First-principles data

crystal, symmetry, system, functional, calculated min. direct gap [eV]
KAuC2, P4/mmm, "(110) surface, 9.0 Å film", HSE12, 3.206